| compound | case | functional | remark | minimum He ion energy needed to transfer the threshold recoil energy [eV] | minimum Ne ion energy needed to transfer the threshold recoil energy [eV] | minimum Ar ion energy needed to transfer the threshold recoil energy [eV] | minimum Kr ion energy needed to transfer the threshold recoil energy [eV] | minimum Xe ion energy needed to transfer the threshold recoil energy [eV] | threshold incident electron energy Eth for knock-on ejection [keV] |
|---|---|---|---|---|---|---|---|---|---|
| clean Si(100)-p(2×2) with buckled dimers | recoil ejection of Si from the surface, kick along the outward normal to the Si atom, which has 3 Si-Si bonds to the surface and is outermost, 1.18 nm² cell at 0 K | r2SCAN molecular dynamics | this method missed its lab check on differences between elements' cohesive energies; from the kinematics of one elastic head-on hit from behind, so not a sputtering threshold | 18.4 | 8.25 | 8.28 | 10.7 | 13.8 | 94.1 |